Calculated properties

* trigonal TaNb3Se8 in P3m1, #156, neutral selenium vacancy (site 2 of 8), 36-atom cell, from the pure elements: PBE+D3(BJ) formation energy 2.93 eV
* Mg2CdZn2O5 in Cm, neutral Cd-on-Zn antisite (site 2 of 2), 30-atom cell: PBE average nearest-neighbor outward relaxation at the defect site 0.183 Å, largest host-atom relaxation distance 0.197 Å
* hexagonal boron nitride (BN) in P-6m2, #187, isolated sheet, 1 layer: GLLB-SC (remark: doubtful) electron band mass 1.30 m_0
* tetragonal BaSrZrSnO6 in I-4, #82: r2SCAN electron band mass 0.51 m_0
* tetragonal TaTiCN in P4/mmm, #123, neutral titanium vacancy, 32-atom cell: PBEsol density of electronic states g(E) within roughly 0.4 eV on either side of the Fermi level 0.330 states/eV per atom
* HAlO2 in Pa-3, P substituting for O, 1 in 16: r2SCAN+rVV10 (remark: doubtful: it includes the strain energy of another functional's geometry) substitutional energy 9.19 eV
* trigonal SnSi3C4 in P3m1, #156, (11-20) surface plane, 6.4 Å film: PBEsol valence band maximum below the vacuum level 5.28 eV
* trigonal CdHgS2 in P3m1, #156, (11-20) surface plane, 6.2 Å film: PW91 electron affinity 4.23 eV
* beta-Y2Si2O7 in C2/m, In substituting for Y, 1 in 8: LDA (remark: doubtful: it includes the strain energy of another functional's geometry) substitutional energy 5.63 eV
* Ni4SnSi3 in Pmm2: r2SCAN (remark: doubtful: the k-mesh, or the interpolation on it, may be too coarse) cell length a 3.338 Å, b lattice parameter 6.270 Å
* zircon (ZrSiO4): RPBE calculated energy gap 4.45 eV; vs observed: band gap = 6.5 eV (body-centred tetragonal, approximate experimental value)
* PbS, (001) film, about 12 Å thick, with Cd for the outermost Pb: rVV10 valence band maximum below the vacuum level 5.07 eV
* rhombohedral zinc silicon nitride (ZnSiN2) in R3m, #160, (11-20) surface plane, 9.2 Å film: HSE06@PBE calculated energy gap 2.57 eV
* tetragonal Mg2Ag in I4/mmm, #139, (001) surface plane, 15.1 Å film: SevenNet-0 (machine-learned potential) surface energy σ 0.46 J m-2
* trigonal InGa4AlSb6 in P3m1, #156, neutral antimony vacancy (site 1 of 6), 36-atom cell, from the pure elements: PW91 (remark: doubtful: it includes the strain energy of another functional's geometry) formation energy 2.55 eV
* rock-salt ZrN in Fm-3m, neutral Zr vacancy, 32-atom cell: PBEsol+D3(BJ)-ATM density of electronic states g(E) within roughly 0.4 eV on either side of the Fermi level 0.312 states/eV per atom
* Cd4Zn2S3Se3 in P3m1, neutral Cd vacancy (site 3 of 4), 36-atom cell: r2SCAN+D4 (remark: doubtful: the moment doesn't fit the electron count, so bands are partly filled on this k-mesh) calculated largest spacing between adjacent energy levels near the Fermi level 1.126 eV, calculated occupied-unoccupied gap 0.000 eV
* hexagonal TaNb2N3 in P-62m, #189, (10-10) surface plane, 13.4 Å film: PBE nearest-neighbor distance averaged over all atoms 2.147 Å, separation of the film's two opposite outermost atomic planes 11.92 Å, min. internuclear distance 2.009 Å
* TiAl3O6 in R3, neutral Al vacancy (site 3 of 3), 40-atom cell: PBE (remark: doubtful) density of electronic states g(E) within roughly 0.4 eV on either side of the Fermi level 0.144 states/eV per atom, spin polarization ratio near the Fermi energy 75.34 %
* tetragonal lanthanum vanadate, nitrogen-for-oxygen substitution, 12.5% N: r2SCAN M_tot per cell 1 μ_B
* monoclinic In2AlSb3 in Cm, #8, titanium-for-indium substitution (site 4 of 4), 25% Ti: PBEsol cell length a 14.75 Å, b lattice parameter 4.483 Å, lattice parameter c 12.79 Å, average of the 4 shortest interatomic distances from the doping site 2.714 Å, relative change in mean atomic volume -2.137 %
* orthorhombic nickel monosilicide (NiSi) in Pmmn, #59, (100) surface plane, 13.3 Å film: optB88-vdW work function φ 4.85 eV; vs observed: NiSi (Pnma): work function = 4.82 eV
* wurtzite aluminum phosphide, (10-10) surface plane, 10.0 Å film: AM05 valence band maximum below the vacuum level 5.48 eV
* L11 NiCu in R-3m, (10-10) surface, 5.1 Å film: PBE nearest-neighbor distance averaged over all atoms 2.448 Å, separation of the film's two opposite outermost atomic planes 4.295 Å, min. internuclear distance 2.394 Å
* orthorhombic Sr2PdO3 in Immm, #71, (100) surface plane, 7.2 Å film: PBE surface energy σ 1.08 J m-2
* ZrPtGe2 in Pmn21: PBEsol formation energy per atom -0.63 eV per atom
* HfZrS2Te2 in Pm, sheet, 1 layer: rev-vdW-DF2 (remark: doubtful) work function φ 4.84 eV
* tetragonal FeCoPtNi in P4mm, #99: EAM (force field) volume 11.8 Å3/atom
* Na3As-type sodium phosphide, silicon-for-phosphorus substitution, 1 in 6: RPBE M_tot per cell 1 μ_B, max. atomic spin moment ms 0.164 μ_B
* monoclinic PtNiGeSi in P21/m, #11, (010) surface plane, 5.4 Å film: PBE work function φ 4.69 eV
* Nb4CN in P21/m, (010) surface, 7.8 Å film: r2SCAN+rVV10 density of electronic states g(E) within roughly 0.2 eV on either side of the Fermi level 0.721 states/eV per atom
* monoclinic MgZn3O4 in Cm, #8, (010) surface plane, 4.9 Å film: PBE0@PBE electron affinity 3.27 eV